First-principles data

compound, space group, functional, result
MgTi₄C₂N₃, #71, r2SCAN, density 4.78 g/cm³; energy above competing phases 10 meV/atom; cohesive energy 6.43 eV/atom; states at Fermi level 0.16 per eV per atom
YMg₅, #11, r2SCAN, density 2.41 g/cm³; energy above competing phases 14 meV/atom; cohesive energy 2.17 eV/atom; states at Fermi level 0.57 per eV per atom
Mo₆CdB₆, #119, r2SCAN, density 8.65 g/cm³; energy above competing phases 37 meV/atom; cohesive energy 5.99 eV/atom; states at Fermi level 0.29 per eV per atom
CoSn-type FeSn, -, r2SCAN, density 7.89 g/cm³; energy above competing phases 69 meV/atom; cohesive energy 3.89 eV/atom; states at Fermi level 0.45 per eV per atom
ZnTi₃N₄, #160, r2SCAN, density 5.49 g/cm³; energy above competing phases 46 meV/atom; cohesive energy 5.80 eV/atom; states at Fermi level 0.23 per eV per atom
Hf₂TaOs₄In, #123, LDA, density 18.28 g/cm³; energy above competing phases 75 meV/atom; states at Fermi level 0.10 per eV per atom
LiAsTeO6, P321, r2SCAN+rVV10, density 5.57 g/cm³; energy above competing phases -5 meV/atom; cohesive energy 4.14 eV/atom
LiVW₃S₈, #194, r2SCAN, density 6.11 g/cm³; energy above competing phases 16 meV/atom; cohesive energy 5.17 eV/atom
Sc₆SiS₅, #12, r2SCAN, density 3.48 g/cm³; energy above competing phases 3 meV/atom; cohesive energy 5.55 eV/atom; states at Fermi level 0.42 per eV per atom
LiSr₂Mg₂AlN₄, #11, r2SCAN, density 3.84 g/cm³; energy above competing phases 21 meV/atom; cohesive energy 4.12 eV/atom
Hf9AlSi4, I4/mcm, r2SCAN, density 11.05 g/cm³; energy above competing phases 68 meV/atom; cohesive energy 6.36 eV/atom; states at Fermi level 0.69 per eV per atom
CsTiON, Pbca, r2SCAN, density 4.51 g/cm³; energy above competing phases 18 meV/atom; cohesive energy 5.24 eV/atom